First-principles data

| Compound | Space group | Case | Functional | Remark | Result |
|---|---|---|---|---|---|
| FeV3 | Pm-3n | wavelength: 633, thickness: 10 | DFT-PBEsol | - | yellowness b* 3; chroma C* 3; share of sunlight that a flat surface absorbs 31 %; transmittance of daylight through a film 10 nm thick 10 %; width of the hyperbolic range of photon energy 0.00 eV; contrast of the reflectance between polarisations at 633 nm 0 points |
| GaMg3Li6 | P21/m | - | DFT-r2SCAN | - | volume 19 Å³ per atom |
| Be2CdSe3 | Cmc21 | temperature: 600, bands: hse06, carriers: holes, doping: 19 | phonons at Γ and the response to a field (r2SCAN+rVV10) | - | static permittivity, as AMSET was given it 8.9; polar phonon's effective energy 34 meV |
| InSiSe3 | R-3 | (0001) surface plane | r2SCAN+rVV10 | - | surface energy 0.1 J/m² |
| CoMn3Si | P213 | (111) surface plane | DFT-r2SCAN | - | surface energy 1.9 J/m² |
| CrTiO8S | P1 | - | r2SCAN+U | - | volume 15 Å³ per atom |
| VBa2O4 | P21/c | u: 8.0, double counting: following, bands: r2scan, kelvin: 600, wavelength: 633 | r2SCAN+DMFT at 600 K with U = 8 eV and no U on the anions | as a metal, which may be false | paramagnet's gap in DMFT's optics 0.0 eV; reflectance at 633 nm by DMFT 12 %; absorption coefficient at 633 nm by DMFT 3.7 per μm; weight of the conductivity under 0.5 eV by DMFT, as a share of the bands' 6 %; solar absorptance of a metal's flat surface by DMFT 87 %; daylight transmittance of a metal's 10 nm film by DMFT 91 % |
| MgCdSi2As4 | I-4 | temperature: 300, mass of: Cd, mass: 24.3 | Boltzmann equation in the hybrid HSE06, with Cd's mass set to 24.3 | - | share of the lattice thermal conductivity that is tunnelling between modes at 300 K by the Boltzmann equation in HSE06, with one element's mass changed 0.36 %; share of the heat-carrying phonons' scattering that is by four-phonon collisions at 300 K by the Boltzmann equation in HSE06, with one element's mass changed 12.5 %; free path beyond which half of the heat is carried at 300 K by the Boltzmann equation in HSE06, with one element's mass changed 253.1 nm; lattice thermal conductivity along a at 300 K by the Boltzmann equation in HSE06, with one element's mass changed 19.34 W/(m K); lattice thermal conductivity along b at 300 K by the Boltzmann equation in HSE06, with one element's mass changed 19.34 W/(m K); lattice thermal conductivity along c at 300 K by the Boltzmann equation in HSE06, with one element's mass changed 19.24 W/(m K) |
| LaO(O2) | Cmcm | - | r2SCAN, with PBEsol's ε∞ | - | highest vibration at Γ, with the longitudinal shift 1229 cm⁻¹ |
| Al2TeS2 | Cc | - | DFT-HSE06 | - | formation energy -0.9 eV per atom |
| GaNb4C3 | P63/mmc | - | DFT-r2SCAN | - | shear modulus 150 GPa; Young's modulus 370 GPa |
| ε-FeSi | P213 | (221) surface plane, non-spin-polarized | DFT-PBEsol | may be polar | surface energy 3.0 J/m² |
| AlZnSbTe | R3m | - | DFT-r2SCAN | - | density 4.88 g/cm³; energy above competing phases 9 meV/atom; cohesive energy 2.88 eV/atom |
| sodalite-type Al6Ca4O13 | - | - | DFT-r2SCAN | - | electronic permittivity 2.60; lowest optical vibration at Γ 68 cm⁻¹; highest vibration at Γ, with the longitudinal shift 907 cm⁻¹; mean frequency of the polar vibrations 197 cm⁻¹ |
| Bi4GeSe4 | P-3m1 | - | r2SCAN+D4 | only rough, in a semimetal | ratio of the second-greatest to the greatest of the three principal plasma energies 1 |
| KSH | P21/m | - | DFT-r2SCAN | - | volume 23 Å³ per atom |